According to PBEsol+DMFT, hexagonal Co₃N (No. 182) has a largest lasting moment of a d shell in the paramagnet of 0.517 μB and a largest instantaneous moment of a d shell of 1.554 μB.
At the SevenNet-l3i5 (machine-learned potential) level, an Ag atom occupying a Si lattice site in beta-Si₃N₄ (1 in 18) shows a substitution energy of 8.78 eV.
At the RS-DDH level, a neutral Li self-interstitial in monoclinic Li₂MnTeO₆ (No. 5) (30-atom cell) (remark: doubtful) shows a calculated widest gap near the Fermi level of 1.664 eV.
According to PBEsol, the (110) surface of Rh2NiGe (Fm-3m) (6.2 Å film) has a net moment of 0.30 μB/atom.
According to PBEsol+D3, a monoclinic ordered Ba₀.₂Ca₀.₈Te(110) slab (No. 12) (8.6 Å film) has an ionization energy of 4.44 eV.
According to HISS+SOC, Bi2O2Se (C2/c) has a calculated band gap of 1.94 eV.
According to HSE06, a cubic Mg₂YAg(110) slab (No. 216) (7.4 Å film) (remark: doubtful: it includes the strain energy of another functional's geometry) has a surface energy of 0.93 J/m2.
At the HSE06 level, W substituting for Ti in β-Al2TiO5 (Cmcm) (1 in 6) shows a calculated widest gap near the Fermi level of 3.280 eV, a calculated gap between filled and empty levels of 1.431 eV and a net spin moment of the cell of 2 μB.
At the PBEsol level, a Pt atom occupying a W lattice site in monoclinic SrWO₄ (No. 15) (1 in 4) shows a substitution energy of 10.30 eV.
According to PBEsol, the (11-20) surface of CdZn3S4 (R3m) (3.9 Å film) has a surface energy of 0.37 J/m2.
At the vdW-DF3-opt2 level, a rhombohedral V₃W₃Ge₂(101̄0) slab (No. 155) (9.8 Å film) shows a calculated band gap of 0.00 eV.
According to r2SCAN+SOC, Sn substituting for Sb (site 4 of 4) in In5GaAs2Sb4 (Pm) (1 in 8) (remark: doubtful: it includes the strain energy of another functional's geometry) has a substitution energy of 0.27 eV.
At the HSE06 level, an orthorhombic ordered Mg₀.₆Zn₀.₄(100) slab (No. 71) (6.6 Å film) shows a work function of 3.90 eV.
At the HISS level, a Cd atom occupying a Ga lattice site (next to 6 Co and 2 Fe) in monoclinic FeCo₅Ga₆ (No. 12) (1 in 12) shows a density of states within about 0.4 eV of the Fermi level of 0.165 states/eV per atom.
According to r2SCAN, an orthorhombic MoPt₅(010) slab (No. 65) (11.8 Å film) has a work function of 5.21 eV.
At the CHGNet 0.3.0 (machine-learned potential) level, cubic NaH (No. 225) shows a shear modulus (Hill average) of 11.42 GPa, a Young's modulus (Hill average) of 30.68 GPa, an elastic constant C11 of 50.01 GPa, an elastic constant C12 of 23.95 GPa, an elastic constant C44 of 10.46 GPa and a Poisson's ratio (Hill average) of 0.343.
At the HSE06 level, Ga substituting for Pb in PbZnSe2 (P63mc) (1 in 8) (remark: doubtful: it includes the strain energy of another functional's geometry) shows a substitution energy of 0.62 eV.
According to HSE06, monoclinic SrPbCu₄O₆ (No. 12) has a calculated band gap of 0.00 eV.
According to r2SCAN, orthorhombic ordered Mo₀.₅W₀.₅Pt₂ (No. 59) has a lattice constant a of 2.765 Å, a lattice constant b of 3.966 Å, a lattice constant c of 16.62 Å, a density of 19.32 g/cm³, a mean distance to the nearest neighbour of 2.732 Å and a mean distance from Pt to its 12 nearest neighbours of 2.782 Å.
According to HSE06, monoclinic FeIr₂ (No. 12) (remark: not the ground state) has a calculated band gap of 0.00 eV.
According to HSEsol+SOC, the (110) surface of WRu2Si (P4/mmm) (4.0 Å film) has a calculated band gap of 0.00 eV.
At the optPBE-vdW level, L12 TaRh₃ shows a density of states within about 0.2 eV of the Fermi level of 0.540 states/eV per atom and a mean Fermi velocity of 5.286 10⁵ m/s.
At the r2SCAN level, tetragonal MgTi₂Pt₂CuZn₂ (No. 115) shows a density of states within about 0.4 eV of the Fermi level of 0.508 states/eV per atom.
According to PET-OMAD-S (machine-learned potential), tetragonal Ti₄MoIr₅ (No. 123) has a volume of 14.6 Å³/atom.